{"compound": "β-Si3N4", "system": "C at the N position neighboring C at the N position, in its lowest form at each charge", "method": "HSE06", "remark": "not checked against measurements", "relaxation volume (charge 0) [Å³]": 4.1, "slope of the formation energy with tensile biaxial strain in the (001) plane (charge 0) [meV/%]": -307, "slope of the formation energy with tensile strain under uniaxial stress along [100] (charge 0) [meV/%]": -88}
{"compound": "TiN(111), with a full layer of NH in the places of the next N", "system": "Ti atom (in Cl2Ti; bonded to 2 Cl, and to 3 N of the surface) of the adsorbed product of the step N-TiCl3* + H → N-TiCl2* + HCl (earlier: TiCl4 binds at N-H and loses Cl as HCl), coverage 1.08 per nm²", "method": "r2SCAN ΔSCF on r2SCAN+rVV10 geometries", "remark": "its lab check passed, but had no case like this; an idealized termination; its calibration, in a metal, may not carry over; the product may have lower forms; less sure for a transition metal in a compound", "core-level Ti 2p3/2 binding energy (from the Fermi level, calibrated to one measured line) [eV]": 455.41}
{"compound": "a-InGaZnO (In:Ga:Zn = 10:1:1)", "system": "O atom (bonded to 3 In and 1 Ga; 2.46 Å from the defect) at an O vacancy holding two H (charge +2; as one H on metal and a hydroxyl; the missing O was bonded to 2 In and 1 Ga; nearest metals Ga at 1.8 Å, In at 2.0 Å, In at 2.3 Å, In at 3.2 Å and In at 3.5 Å)", "method": "r²SCAN", "remark": "not checked against measurements; a learned potential made the glass; without the cell's charged background, about 0.2 eV higher per unit of positive charge; with the core hole its sign may differ", "initial-state O 1s binding-energy shift (relative to its element's mean in the defect-free film) [eV]": 0.34, "initial-state O 1s binding-energy shift (relative to the same atom without the defect) [eV]": 0.20}
{"compound": "the aqueous cleavage of the Ge-Ge bond of GeH2(GeH3)-GeH3 (a cluster model of germanium) by F⁻", "system": "no further explicit waters, etchant at 1 mol/L, direct path with no adduct", "method": "r2SCAN-D4/SMD//B3LYP-D4", "remark": "this method missed its lab check; no saddle was found, so a constrained structure stands in for it; with so few waters the separated reactants lie too high, so the etchant seems too reactive", "Gibbs energy of the transition state relative to the separated reactants (Ge-F forms and Ge-Ge breaks, 25 °C) [kJ/mol]": 57.2}
{"compound": "amorphous Ga-Zn oxide (Ga:Zn = 5:1)", "system": "O atom (bonded to 3 Ga; 3.80 Å from the defect) at an O vacancy (charge 0; the missing O was bonded to 3 Ga; nearest metals Ga at 1.6 Å, Ga at 1.6 Å, Ga at 2.9 Å, Zn at 3.7 Å and Ga at 3.7 Å)", "method": "r²SCAN", "remark": "not checked against measurements; a learned potential made the glass; with the core hole its sign may differ", "initial-state O 1s binding-energy shift (relative to its element's mean in the defect-free film) [eV]": 0.12, "initial-state O 1s binding-energy shift (relative to the same atom without the defect) [eV]": 0.20}
{"compound": "HfH3I + H2 → HfH4 + HI (gas-phase protonolysis)", "method": "collision-limit rate theory on CCSD(T)//ωB97X-D3(BJ)", "remark": "the same calculation in ωB97M-V missed its lab check on rates; no saddle was found, and the real rate may be far lower", "log10 of an upper bound on the rate constant in cm³ molecule⁻¹ s⁻¹ (100 °C, high-pressure limit)": -36.7, "log10 of an upper bound on the rate constant in cm³ molecule⁻¹ s⁻¹ (200 °C, high-pressure limit)": -30.9, "log10 of an upper bound on the rate constant in cm³ molecule⁻¹ s⁻¹ (300 °C, high-pressure limit)": -27.1, "log10 of an upper bound on the rate constant in cm³ molecule⁻¹ s⁻¹ (400 °C, high-pressure limit)": -24.4}
{"compound": "In-Ga-O in the amorphous phase (In:Ga at. ratio 2:1)", "system": "Ga atom (bonded to 4 O; to 5 O without the defect; 3.93 Å from the defect) at interstitial H (charge -1; as a hydroxyl; nearest metals Ga at 2.4 Å, In at 2.5 Å, In at 2.6 Å, In at 2.6 Å and In at 2.9 Å)", "method": "LAK on r2SCAN geometries", "remark": "such values missed their lab check; a learned potential made the glass; it may ionize in a larger cell; metals trap two of the electrons, and in HSE06 such forms are almost never as stable as charge +1", "quadrupole coupling C_Q of ⁷¹Ga [MHz]": -22.9}
{"compound": "Co on Mo's site beside an adatom of H in free-standing monolayer 2H-MoS2", "method": "rev-vdW-DF2", "remark": "such values missed their lab check", "transition level above valence band (0/-1) [eV]": 1.28, "transition level below conduction band (0/-1) [eV]": 0.44, "transition level relative to the vacuum level (0/-1) [eV]": -4.88, "transition level above valence band (-1/-2) [eV]": 2.24, "transition level below conduction band (-1/-2) [eV]": -0.51, "transition level relative to the vacuum level (-1/-2) [eV]": -3.92}